NbIBr3 in C2/m
functional: DFT-r2SCAN
density: 4.53 g/cc
energy relative to the most stable decomposition products: -5 meV/atom
E_coh per atom: 3.29 eV per atom

LiRhSiO4 in P4_122
functional: DFT-PBEsol
density: 5.01 g/cc